## BF₃ on hydroxylated α-Al₂O₃(0001) with 15.3 bridging OH per nm², coverage 0.73 per nm², intact
r2SCAN+rVV10 results
minimum B-O distance between adsorbate B and surface O: 1.54 Å
shortest hydrogen bond donated by surface O-H groups, H···F distance: 1.84 Å
maximum change in B–F bond length upon adsorption: 0.091 Å

## tetragonal BaO₃Ti, Zn incorporated on the Ba sublattice
HSE06 results
remark: the perfect host is probably unstable at 0 K
Zn–O nearest-neighbour bond length for charge +4: 1.95 Å
magnitude of the Zn displacement from its lattice site for defect charge +4: 1.10 Å
Zn–O nearest-neighbour bond length for charge +3: 2.00 Å
magnitude of the Zn displacement from its lattice site for defect charge +3: 1.10 Å
Zn–O nearest-neighbour bond length for charge +2: 2.01 Å
magnitude of the Zn displacement from its lattice site for defect charge +2: 0.91 Å

## Si0.5Ge0.5(100)-(2×1), with one Cl on each dimer atom, etch step (*Ge)2(*GeCl)SiCl + HCl(g) → (*Ge)(*GeCl)SiCl2 + *GeH (HCl breaking the Si-Ge back bond), at the Si that starts bonded to Cl at 2.04, Ge at 2.38, Ge at 2.39 and Ge at 2.46 Å, whose 2.38 Å bond breaks, 1.22 nm² cell
HSE06-D3(BJ)//r2SCAN+rVV10 with a ωB97M-V cluster correction results
remark: r2SCAN+rVV10 missed its lab check on barriers; one random arrangement of the alloy
intrinsic activation barrier (referenced to the adsorbed reactants): 1.88 eV
energy of the transition state with respect to the infinitely separated reactants: 1.72 eV
reverse barrier: 1.43 eV
overall activation barrier ΔE‡ (largest uphill difference between any state and a subsequent one): 1.88 eV

## TiSi₂(001) (Strukturbericht C54, clean surface), C atom (bonded to 3 H and C; C-C 1.52 Å) of intact adsorbed acetylacetone (enol), coverage 0.64 per nm²
r2SCAN ΔSCF on r2SCAN+rVV10 geometries results
remark: its lab check passed, but had no case like this; the thin slab distorts; the surface is metastable, as it has a lower form
C 1s BE (vs. EF, one-point calibration to experiment): 285.24 eV

## amorphous InGaO_x (In/Ga = 1/2), O atom (bonded to 1 In and 2 Ga; 3.98 Å from the defect) at interstitial H (charge +1; as a hydroxyl; nearest metals Ga at 2.5 Å, Ga at 2.5 Å, Ga at 2.7 Å, Ga at 3.3 Å and Ga at 3.5 Å)
LAK on r2SCAN geometries results
remark: such values missed their lab check; a learned potential made the glass
¹⁷O quadrupole coupling C_Q (eQV_zz/h): 4.54 MHz

## HexSH adsorbed on TiN(111), with a full layer of O in the places of the next N, coverage 0.68 per nm², intact
r2SCAN+rVV10 results
remark: an idealized termination
adsorption-induced deformation energy of the surface: 0.58 eV
deformation energy of the adsorbate: 0.04 eV
adsorbate-surface interaction energy relative to the deformed fragments: -1.36 eV
dispersion component of the adsorption energy from the nonlocal correlation functional: -0.50 eV

## aqueous-phase displacement of H₂O from the [Zn(H₂O)₆]²⁺ ion by I⁻ to form [ZnI(H₂O)₅]⁺
ωB97M-V/SMD//B3LYP-D4 with 12 explicit outer waters results
remark: this method missed its lab check; the method's mean absolute error on like measurements is 1.8 log units
log10 of the association constant at 25 °C: -0.1
standard reaction free energy ΔG° at 25 °C: 0.8 kJ/mol

## gaseous NbFCl2, name: dichlorofluoroniobium
ωB97M-V//ωB97X-D3(BJ) results
positive-ion energy change on relaxing from the neutral's geometry: -0.26 eV
anion relaxation energy (E_relaxed − E_neutral geometry): -0.43 eV

## clean (0001) surface of ruthenium, reaction Ru(dmpd)2 → C14H21Ru* + H* (by C-H scission; Ru(dmpd)2 = bis(2,4-dimethylpentadienyl)ruthenium) at a full inhibitor layer of butanethiol (bound by BuSH → C4H9S* + ½ H2; 5.7 per nm²), 1.57 nm² cell
optB88-vdW//r2SCAN+rVV10 results
remark: not checked against measurements; a surface atom is drawn up, over an unknown barrier; from a constrained structure, not a true saddle
energy of the transition state with respect to the separated reactants: 5.48 eV
ΔE‡ (from the adsorbed state): 6.21 eV
shift of the transition-state energy by the inhibitor, inhibited less uninhibited surface, each at its best site: 8.09 eV

## α-cristobalite SiO₂(101) with 4.9 single Si-OH groups per nm², etch step (*O)3Si(OH) + HF(g) + HF(g) → (*O)2SiF(OH) + *OH + HF(g) (HF breaking the Si-O back bond, with a second HF as the proton's relay), 1.63 nm² cell
r2SCAN+rVV10 results
Bader charge of the reacting Si atom at the transition state: 3.35 e
Bader charge of the reacting O atom at the transition state: -1.57 e

## amorphous InGaO_x (In/Ga = 1/1), Ga atom (with a share of the trapped electrons; neighbours O at 1.86, 1.88 and 2.01 Å; nearest metal In at 2.70 Å; 1.6 Å from the defect) at an O vacancy (charge 0; the missing O was bonded to 1 In and 2 Ga; nearest metals Ga at 1.6 Å, In at 1.6 Å, Ga at 2.7 Å, Ga at 3.0 Å and In at 3.2 Å)
r²SCAN results
remark: a learned potential made the glass
excess s-electron population in the atomic sphere over that of the same atom in the absence of the defect: 0.09

## monoclinic HfO₂, Fe in an interstitial position, charge 0, spin 1, about C1 symmetry, nucleus: Hf with 7 O at 2.09 to 2.25 Å and 1 Fe at 2.62 Å, 2.62 Å from the atom with the most spin
HSE06 results
remark: hardly checked against measurements for such a metal; the orbital term is left out, and may be large; the isotropic part lacks core polarization
¹⁷⁷Hf A-tensor eigenvalue of smallest magnitude: -8.49 MHz
¹⁷⁷Hf principal hyperfine coupling constant (middle by magnitude): -10.9 MHz
largest-magnitude principal value of the ¹⁷⁷Hf hyperfine tensor: -13.3 MHz

## amorphous InGaZnO4 of low density (4.75 g/cm³), Zn atom (neighbours O at 1.82, 1.88 and 1.91 Å; nearest metal Zn at 3.08 Å; 2.15 Å from the defect) at an O vacancy (charge +1; the missing O was bonded to 1 In and 3 Zn; nearest metals In at 2.1 Å, Zn at 2.1 Å, Zn at 2.4 Å, Zn at 3.0 Å and Zn at 3.1 Å)
r²SCAN results
remark: not checked against measurements; a learned potential made the glass; it may ionize in a larger cell; the isotropic part lacks core polarization; this form is never the stable one in HSE06
Fermi contact term a_iso for ⁶⁷Zn: 7.4 MHz
⁶⁷Zn HFC tensor principal value of least magnitude: 4.8 MHz
principal ⁶⁷Zn HFCC (middle in magnitude): 7.0 MHz
principal ⁶⁷Zn hyperfine coupling constant of largest magnitude: 10.5 MHz

## polar orthorhombic (Pca21) ZrO₂ with Sr on 3.12% of the cation sites and compensating vacancies on 1.56% of the O sites, (111) film at 0% biaxial strain, one quasi-random Zr31SrO63 cell, uniform polarization reversal with oxygen crossing the cation planes, through Pbcm
r²SCAN results
remark: the same calculation in r2SCAN+rVV10 missed its lab check; real films switch at far lower fields
intrinsic coercive field from the maximum slope of the switching path, forward: 16.1 MV/cm
intrinsic coercive field from the maximum slope of the switching path, backward: 15.1 MV/cm

## amorphous In-Ga-Zn-O (In:Ga:Zn = 3:1:1), O atom (bonded to 3 In; to 4 In without the defect; 2.44 Å from the defect) at an O vacancy holding one H (charge -1; as H on metal; the missing O was bonded to 3 In and 1 Ga; nearest metals Ga at 1.4 Å, In at 2.0 Å, In at 2.5 Å, In at 3.6 Å and Ga at 3.9 Å)
LAK on r2SCAN geometries results
remark: such values missed their lab check; a learned potential made the glass; metals trap two of the electrons, and in HSE06 such forms are almost never as stable as charge +1
¹⁷O quadrupole coupling C_Q (eQV_zz/h): 1.87 MHz

## GaAs (F-43m) at a substitutional Sn doping level of 6.9×10²⁰ cm⁻³ (Ga-site dopant fraction x = 3.12%), periodic array of neutral dopants, at the undoped r2SCAN lattice, no spin-orbit coupling
LAK on r2SCAN geometries results
remark: not checked against measurements
shift of the lowest split CBM level upon doping: -0.093 eV
spectral weight (split conduction band edge, lowest level): 86 %
shift with doping of the next-to-lowest level of the split conduction band minimum (CBM): 0.096 eV
unfolding weight of the second CBM sublevel in order of increasing energy: 13 %

## Hf₃Ni₇ (#2), r2SCAN structure, axes a < b < c
LAK + Boltzmann transport with a constant mean free path results
remark: not checked against measurements
three-axis-averaged transverse orbital Δρ/ρ(0) at Bℓ = 100 T nm (ℓ the mean free path): 3.2 %
three-axis-averaged transverse orbital Δρ/ρ(0) at Bℓ = 1000 T nm (ℓ the mean free path): 72 %
ordinary (orbital) longitudinal magnetoresistance averaged over three axes at a field–mean-free-path product of 100 T nm: 1.9 %
ordinary (orbital) longitudinal magnetoresistance averaged over three axes at a field–mean-free-path product of 1000 T nm: 36 %

## chlorine substituting for oxygen in amorphous indium gallium zinc oxide (In:Ga:Zn = 1:1:4), at an O site originally bonded to Zn at 1.97 Å, Zn at 1.97 Å, In at 2.08 Å, In at 2.48 Å
DD-PBE0 results
remark: a learned potential made the glass; not checked against measurements; one site in one model; includes a lasting rearrangement of the glass
reaction energy for filling the oxygen vacancy with ½Cl₂ (charge state 0 → +1, Fermi level at the CBM, negative if favorable): -1.43 eV
reaction energy for filling the oxygen vacancy with ½Cl₂ (charge state +2 → +1, Fermi level at the CBM, negative if favorable): -2.53 eV

## gaseous InMe2(dmp), name: (3-dimethylaminopropyl)dimethylindium (DADI)
ωB97M-V//ωB97X-D3(BJ) results
remark: not checked against measurements; the ion is at best metastable
anion VDE (rearranged anion structure): 1.07 eV

## gaseous RhCp2⁻, triplet, anion of: bis(cyclopentadienyl)rhodium
r2SCAN-D4//ωB97X-D3(BJ) results
remark: the singlet is spin-contaminated, so the true gap is probably about twice this
ΔE(triplet → singlet) excluding zero-point energy: 0.20 eV

## substitutional nitrogen impurity (N_O) in an amorphous oxide of Ga and Zn in the atomic ratio 2:1, at an O site originally bonded to Ga at 1.85 Å, Ga at 1.90 Å, Ga at 1.90 Å
r²SCAN results
remark: a learned potential made the glass; not checked against measurements, and a related check on crystals missed; the RPA puts such levels lower in energy; one site in one model
(+/-) thermodynamic transition level below the conduction band edge: 1.28 eV

## reaction AlH2(N(CH3)2)* → AlH(N(CH3)2)* + H* on Al-terminated γ-TiAl(110)
harmonic transition-state theory on r2SCAN+rVV10//rev-vdW-DF2 results
remark: the same calculation in rev-vdW-DF2 missed its lab check on barriers; the saddle is mainly another motion than the bond's breaking; the slab's lower magnetic state isn't used
log10 of the forward rate coefficient in s⁻¹ at 200 °C: 11.5
log10 of the forward rate coefficient in s⁻¹ at 300 °C: 11.8
log10 of the forward rate coefficient in s⁻¹ at 400 °C: 11.9
log10 of the reverse rate coefficient in s⁻¹ per surface site at 300 °C, for unit coverages of the reacting species: 7.1
log10 of the reactive uptake coefficient per gas-surface collision at T = 300 °C: 0.0

## Rh (#225), freestanding 0.76-nm-thick (100)-oriented thin film, 4 atomic layers, with 6.9 N atoms/nm² adsorbed in an ordered layer on the top face
r²SCAN results
remark: this method missed its lab check on elements' work functions
average work function of the top and bottom surfaces: 5.26 eV

## tetragonal (P42/nmc) HfO₂:Mg with Mg at a cation-site fraction of 3.12% and compensating V_O at an O-site fraction of 1.56%, clamped to the polar phase's (001) plane at +1% biaxial strain, in its own lowest orientation, one quasi-random Hf31MgO63 cell
HSE06 on r2SCAN+rVV10 geometries results
remark: not checked against measurements; the tetragonal cell is distorted, and is tetragonal only on average
HOMO energy relative to the polar Pca2_1 film, anion-aligned: 0.01 eV
conduction-band offset relative to the polar Pca21 film (anion-aligned): 0.42 eV